Simulation summary

According to r2SCAN+U+rVV10, orthorhombic PbCuMn$_2$Cl$_8$ (space group Cmmm, no. 65) has an energy of formation of -1.27 eV/atom.

According to r2SCAN+rVV10, triclinic Rb$_2$NaNbS$_4$ (space group P-1, no. 2) has a volume of 29.4 Å³/atom.

At the r2SCAN level, orthorhombic Ni$_2$Pd$_5$Al (space group Pbam, no. 55) shows a nearest neighbours (Pd–Al) of 2.52 Å and a nearest neighbours (Ni–Pd) of 2.58 Å.

According to r2SCAN, orthorhombic indium oxyhydroxide (InO(OH)) (space group Pmn2$_1$, no. 31) has an elastic constant (C11) of 255 GPa, an elastic constant (C12) of 80.7 GPa, an elastic constant (C13) of 89.7 GPa, an elastic constant (C22) of 192 GPa, an elastic constant (C23) of 94.4 GPa and an elastic constant (C33) of 224 GPa.

According to r2SCAN+rVV10, cubic MnSb$_3$ (space group Im-3, no. 204) has a calculated band gap with spin-orbit coupling of 0.00 eV.

According to r2SCAN+rVV10, tetragonal La$_7$Bi$_2$SbN$_2$ (space group I4/mmm, no. 139) has a states at the Fermi level per eV per atom of its element (N 2p) of 0.075.

According to r2SCAN, tetragonal HgMn(SeCN)$_4$ (space group I-4, no. 82) has an electron density of states mass of 1.5 m_e, an effective density of conduction states at 300 K of 4.6e+19 per cm³, a distance to the next conduction band of its spin of 0.02 eV, a hole mass of 4.3 m_e, a hole density of states mass of 5.1 m_e and an effective density of valence states at 300 K of 2.9e+20 per cm³.

According to HSE06, monoclinic Li$_2$MnIrO$_6$ (space group C2, no. 5) has a sizes of the largest moments within atomic spheres (Mn) of 2.63 μB, a sizes of the largest moments within atomic spheres (Ir) of 1.16 μB and a sizes of the largest moments within atomic spheres (O) of 0.23 μB.

At the r2SCAN+rVV10 level, tetragonal AgCd$_2$InS$_4$ (space group I-42m, no. 121) shows a bulk modulus of 63 GPa.

According to r2SCAN+rVV10, Tl2AgCaBr5 (space group Cmc21) has a hole mass (along c) of 1.6 m_e, a hole mass (along a) of 1.9 m_e and a hole mass (along b) of 44 m_e.

At the r2SCAN+U+rVV10 level, CsAgMoCl6 (space group P312) shows a mean Bader charge (Cs) of 0.90 e, a mean Bader charge (Ag) of 0.66 e, a mean Bader charge (Mo) of 2.00 e and a mean Bader charge (Cl) of -0.59 e.

At the r2SCAN+rVV10 level, monoclinic CsKUS$_3$ (space group C2/c, no. 15) shows an effective density of valence states at 300 K of 4.9e+20 per cm³, a distance to the next valence band of its spin of 0.00 eV and a distance to the valence top of the other spin of 1.16 eV.